Calculated properties

We ran DFT-PBEsol on the band of the rock of CH3 bonded to N (mixed with the rock of CH3 bonded to C; the higher in wavenumber of 2 such; 2 modes per cell) at the reacting site after the step N-H* + Hf(NEtMe)4 → N-Hf(NEtMe)3* + HNEtMe on alpha-cristobalite SiO2 (101) surface carrying 4.9 × 10¹⁴ NH2/cm² (1.6 nm² cell) (remark: such values missed their lab check in r2SCAN+rVV10; one of several forms of this termination; the product may have lower forms) and found that its harmonic wavenumber (intensity-weighted mean) is 1196 cm-1.
We ran r²SCAN+rVV10 on N substituting for O at the 180° domain wall on (100) in ferroelectric orthorhombic (Pca2_1) Hf0.5Zr0.5O2 (with the tetragonal pattern kept and the polar layers in register, cations ordered in planes that alternate along c, charge -1, defect at (0.25, 0.25, 0.25) of the non-polar parent's cell, 4-fold O site, one defect per 51 Å² of wall) (remark: not checked against measurements; uncorrected for its images' field, which can attract the wall) and found that its size of its energy difference between the two domains is 0.015 eV.
We ran harmonic transition-state theory on optB88-vdW//rev-vdW-DF2 on the reaction Ru(tmm)(CO)3* + O* → Ru(tmm)(CO)2* + CO2* on Ru(0001) precovered with 10.1 O per nm² (1.59 nm² cell, tmm: trimethylenemethane) (remark: the same calculation in rev-vdW-DF2 missed its lab check on clean surfaces' barriers; the barrier may be far too high, as the path may not begin at the reactant's lowest pose; the barrier may be too low, as DFT didn't follow the whole path; DFT didn't follow the whole path; may be too fast, as any rise to the separated fragments isn't counted) and found that its log10 of the forward rate constant in s⁻¹ (200 °C, per site at unit coverages) is -5.5, its log10 of the forward rate constant in s⁻¹ (300 °C, per site at unit coverages) is -2.2 and its log10 of the forward rate constant in s⁻¹ (400 °C, per site at unit coverages) is 0.1.
When the electron-induced dipolar dissociation of gaseous CH2FCN into CH2F⁺ and CN⁻ (parent molecule: fluoroacetonitrile) is calculated with r²SCAN-D4//ωB97X-D3(BJ) (remark: not checked against measurements), the thermochemical threshold energy at 0 K is 10.24 eV.
When gaseous AsMe2I is calculated with PBE0-D3(BJ), the As-C distance (centre to ligand) is 1.960 Å, the As-I distance (centre to ligand) is 2.568 Å, the intrinsic atomic orbital charge on the central As is 0.51 e and the Bader charge on the central As is 0.83 e.
When substitutional Sn on the P site (SnP) in indium monophosphide (InP) (charge -1, no free-carrier scattering) is calculated with r²SCAN + T-matrix and Boltzmann transport (remark: this method missed its lab check on dopants that give free carriers; the defect's scattering is probably a little low), the threshold defect concentration (lowering the lattice thermal conductivity at 300 K by 10%) is 1.6e+18 cm⁻³ and the threshold defect concentration (lowering the lattice thermal conductivity at 300 K by 50%) is 4.1e+19 cm⁻³.
We ran ωB97M-V//ωB97X-D3(BJ) on gaseous Se(OH)(OiPr) (name: hydroxo(isopropoxo)selenium) and found that its Se 4p share of the extra electron's orbital in the relaxed anion is 59 %, its O 2p share of the extra electron's orbital in the relaxed anion is 35 % and its root-mean-square radius of the extra electron's orbital in the relaxed anion is 1.8 Å.
We ran r²SCAN with HSE06 band edges on S on O's site in Dy2O3 [Ia-3] (with the pure elements as reservoirs) (remark: the guest's 4f shell is frozen; not checked against measurements) and found that its formation energy with Fermi level in mid gap is 4.01 eV and its most stable charge with Fermi level in mid gap is 0.00 e.
We ran DFT-HSE06 on NaAuSn [Pnma] (r2SCAN structure, axes b < a < c) and found that its mean Fermi velocity is 8.91 ×10⁵ m/s.
When a Ga atom (bonded to 4 O; 3.44 Å from the defect) at an O vacancy holding one H (charge -1; as H on metal; the missing O was bonded to 2 Ga and 2 Zn; nearest metals Zn at 1.9 Å, Ga at 2.1 Å, Ga at 2.1 Å, Zn at 2.2 Å and Zn at 3.2 Å) in amorphous Ga-Zn oxide (Ga:Zn = 1:1) is calculated with HSE06 on r²SCAN geometries (remark: such values missed their lab check; a learned potential made the glass; metals trap two of the electrons, and in HSE06 such forms are almost never as stable as charge +1), the quadrupole coupling C_Q of ⁷¹Ga is 16.7 MHz.
We ran DFT-PBEsol on randomly placed interstitial O atoms in NiSi [Pnma] (6.2 per 100 lattice sites) (remark: a cell changed shape, which a film might not allow; not fully relaxed) and found that its typical distance from O to the nearest O is 3.75 Å, its typical distance from O to the nearest Ni is 2.00 Å, its typical distance from O to the nearest Si is 1.69 Å, its typical distance from Ni to the nearest Ni is 2.57 Å, its typical distance from Ni to the nearest Si is 2.25 Å and its typical distance from Si to the nearest Si is 2.65 Å.
When the reaction Ta(HBr)N* → TaN* + HBr* on N-terminated ε-TaN(10-11) is calculated with harmonic transition-state theory on r²SCAN+rVV10//rev-vdW-DF2 (remark: the same calculation in rev-vdW-DF2 missed its lab check on barriers; further bonds break past the saddle), the log10 of the forward rate constant in s⁻¹ (200 °C) is 2.6, the log10 of the forward rate constant in s⁻¹ (300 °C) is 4.4, the log10 of the forward rate constant in s⁻¹ (400 °C) is 5.6 and the log10 of the backward rate constant in s⁻¹ (300 °C, per site at unit coverages) is 2.7.
We ran r²SCAN+rVV10//rev-vdW-DF2 on the reaction Rh(C2H4)2(Cp)* → Rh(cyclo[CCHCHCHCH])(C2H4)2* + H* on Al/Rh-terminated RhAl(110) (remark: the same calculation in rev-vdW-DF2 missed its lab check) and found that its activation barrier from the adsorbed reactant is 0.47 eV and its energy of the transition state relative to the gas-phase reactant is -0.48 eV.
When gaseous RuOBr3 (name: tribromooxoruthenium) is calculated with ωB97X-D3(BJ), the largest Br-Ru-O angle is 119 degrees.
When interstitial hydrogen in amorphous indium gallium zinc oxide (In:Ga:Zn = 10:1:1) (charge -1, with H bonded to In at 1.87 Å, In at 2.19 Å, and 2.41 Å from the nearest O) is calculated with DFT-r2SCAN (remark: a learned potential made the glass; this method's wavenumbers just missed their lab check), the highest harmonic wavenumber of H is 1315 cm-1 and the Bader charge of H is -0.44 e.
When substitutional Fe on the In site (FeIn) in bixbyite diindium trioxide (charge +1, spin 2, on the In site with 6 O at a mean 2.19 Å, about C2 symmetry, nucleus: In with 6 O at 2.17 to 2.21 Å, 3.36 Å from the atom with the most spin, mean of 2 alike) is calculated with r²SCAN on HSE06 geometries, the quadrupole coupling eQVzz/h of ¹¹⁵In is 156 MHz and the net spin on the atom (in its Voronoi cell) is 0.003 electrons.
We ran HSE06 on r²SCAN geometries on an O atom (bonded to 2 In and 2 Zn; 3.61 Å from the defect) at an O vacancy (charge 0; the missing O was bonded to 1 In and 3 Zn; nearest metals Zn at 1.7 Å, In at 1.9 Å, Zn at 2.1 Å, Zn at 2.4 Å and Zn at 3.2 Å) in a-In-Zn-O (cation ratio In:Zn = 1:3) (remark: such values missed their lab check; a learned potential made the glass; it may ionize in a larger cell) and found that its quadrupole coupling C_Q of ¹⁷O is -1.70 MHz.
We ran scalar-relativistic LDA on an isolated pair of neutral C and Fe atoms (lowest electronic state found, relative to the separate atoms) (remark: not checked against measurements) and found that its interaction energy (0.35 Å apart) is 892.4 eV, its interaction energy (0.4 Å apart) is 637.3 eV, its interaction energy (0.45 Å apart) is 462.7 eV, its interaction energy (0.5 Å apart) is 335.7 eV, its interaction energy (0.6 Å apart) is 174.9 eV and its interaction energy (0.7 Å apart) is 90.02 eV.
We ran HSE06//r²SCAN+rVV10 on the reaction H(g) → H(surface) on initially bare Si(111), with adatoms and rest atoms (2×2), after adsorbing 5.2 H per nm² (1.53 nm² cell) (remark: r2SCAN+rVV10 missed its lab check on metals; a rebuilt layer, which a real surface needn't reach) and found that its mean reaction energy (from zero up to this coverage) is -3.26 eV.
When monoclinic (P21/c) HfO2 with Sr on 6.25% of the cation sites and compensating vacancies on 3.12% of the O sites (clamped to the polar phase's (001) plane at 0% biaxial strain, in its own lowest orientation, one quasi-random Hf30Sr2O62 cell) is calculated with DFT-PBEsol (remark: not checked against measurements), the shortest edge of the pseudocubic cell is 5.023 Å, the middle edge of the pseudocubic cell is 5.254 Å and the longest edge of the pseudocubic cell is 5.301 Å.
When an unsupported 6-cation-layer (010) slab cleaved from ferroelectric o-Hf0.5Zr0.5O2 (Pca21) (polar axis c, Hf and Zr in alternate planes, at +3% biaxial strain, bare) is calculated with r²SCAN+rVV10 (remark: this method missed its lab check), the change from the bulk in the spacing between cation layers 1 and 2 (counted from the surface, mean of both faces) is -5.1 %, the change from the bulk in the spacing between cation layers 2 and 3 (counted from the surface, mean of both faces) is 0.6 % and the change from the bulk in the spacing between cation layers 3 and 4 (counted from the surface, mean of both faces) is -1.9 %.
We ran HSE06//r²SCAN+rVV10 on the fluorinated α-Al2O3(0001) surface bearing 15.3 bridging F/nm², after 1.5 O/nm² were each substituted by 2 F (1.37 nm² cell) (remark: a rebuilt layer, which a real surface needn't reach) and found that its highest occupied level of the slab (relative to vacuum) is -10.35 eV and its lowest unoccupied level of the slab (relative to vacuum) is -2.46 eV.
We ran DFT-r2SCAN on substitutional O on the N site (ON) in beta-trisilicon tetranitride (on the N site with 3 Si neighbours at a mean 1.73 Å, net spin 1 μB at charge 0 and 0 μB at charge -1) (remark: one charge is never the lowest (negative U); this method missed its lab check) and found that its transition level above valence band (0/-1) is 3.20 eV and its transition level below conduction band (0/-1) is 1.79 eV.
When a Zn atom (neighbours O at 1.89, 2.03 and 2.24 Å; nearest metal Zn at 2.93 Å; 1.79 Å from the defect) with the most spin in its sphere at an O vacancy (charge +1; the missing O was bonded to 3 In and 1 Zn; nearest metals Zn at 1.8 Å, In at 2.2 Å, In at 2.3 Å, In at 2.5 Å and In at 3.6 Å) in amorphous multicomponent oxide with In, Ga and Zn cations in a mole ratio of 5:1:3 is calculated with DFT-r2SCAN (remark: not checked against measurements; a learned potential made the glass; it may ionize in a larger cell; the isotropic part lacks core polarization; this form is never the stable one in HSE06), the isotropic ⁶⁷Zn hyperfine coupling is 386 MHz, the principal ⁶⁷Zn hyperfine value (smallest in size) is 377 MHz, the principal ⁶⁷Zn hyperfine value (middle in size) is 379 MHz and the principal ⁶⁷Zn hyperfine value (largest in size) is 402 MHz.